Computed values

PBEsol+DMFT predicts that tetragonal Fe3Co4 (space group I4/mmm, No. 139) has a largest lasting moment of a d shell in the paramagnet of 2.381 μB and a largest instantaneous moment of a d shell of 2.658 μB.
mBJ gives S substituting for P (site 2 of 3) in Al6AsP5 (space group Cm) (1 in 15) a calculated widest gap near the Fermi level of 2.247 eV and a calculated gap between filled and empty levels of 0.000 eV.
GGA-PBEsol predicts that a vanadium-for-Cr substitution in rhombohedral NaCrF6 (space group R-3, No. 148) (1 in 4) has a lattice constant a of 5.669 Å, a lattice constant c of 14.13 Å, a mean distance from the doped site to its 6 nearest neighbours of 1.781 Å and a change in volume per atom of 0.696 %.
GGA-PBEsol gives a Zn-for-Ni substitution (site 1 of 2) in monoclinic Hf3Co2Ni4Si6 (space group C2/m, No. 12) (1 in 12) a density of states within about 0.4 eV of the Fermi level of 0.600 states/eV per atom, a spin polarisation near the Fermi level of -3.14 %, a net spin moment of the cell of 2.441 μB and a largest spin moment on one atom of 0.393 μB.
GGA-PBEsol gives cubic HfFePtAl(110) surface (space group F-43m, No. 216) (6.6 Å film) (remark: doubtful) a work function of 4.41 eV.
r²SCAN gives an In-for-Ga substitution (10-fold site) in cubic YRuGa3 (space group Pm-3m, No. 221) (1 in 18) a substitution energy of 0.61 eV.
GGA-PBEsol predicts that monoclinic CaAu2GeS2Se2 (space group C2, No. 5) has a volume of 24.1 Å³ per atom.
PET-MAD-S 1.6 (machine-learned potential) predicts that a neutral vacancy on the Si sublattice in AlB2-type ThSi2 (24-atom cell, Si-rich) has a formation energy of 0.33 eV.
SCAN gives a neutral vacancy on the Cu sublattice in tetragonal Ag3CuI4 (space group I-42m, No. 121) (32-atom cell, from the pure elements) (remark: doubtful: it includes the strain energy of another functional's geometry) a formation energy of 0.12 eV.
SOGGA11 predicts that a Sb-for-Mn substitution in tetragonal CsMnAs (space group P4/nmm, No. 129) (1 in 8) (remark: doubtful: the cell's symmetry or starting geometry may have kept it from a lower structure) has a density of states within about 0.4 eV of the Fermi level of 0.444 states/eV per atom, a spin polarisation near the Fermi level of -25.49 % and a net spin moment of the cell of 5.17 μB.
HSE gives monoclinic Pd4Ag3Cu (space group C2/m, No. 12) a density of states within about 0.4 eV of the Fermi level of 0.311 states/eV per atom.
GGA-PBEsol predicts that tetragonal K3NiO2(100) surface (space group P4_2/mnm, No. 136) (9.0 Å film) has a work function of 2.01 eV.
LAK gives Ba4Sr3MgSi4 (space group Pm) a hole mass (harmonic mean over directions) of 1.214 m_e.
r2SCAN+rVV10 predicts that a Sn-for-Te substitution in rhombohedral PtTe (space group R-3m, No. 166) (1 in 14) has a density of states within about 0.4 eV of the Fermi level of 0.429 states/eV per atom.
DFT-LDA gives trigonal InGaSTe (space group P-3m1, No. 164) (remark: doubtful: it includes the strain energy of another functional's geometry) a formation energy of -0.34 eV per atom.
HSE predicts that a Ca-for-Na substitution (site 1 of 2) in monoclinic Na3Mg2BiO6 (space group C2/m, No. 12) (1 in 12) (remark: doubtful) has a calculated widest gap near the Fermi level of 3.300 eV.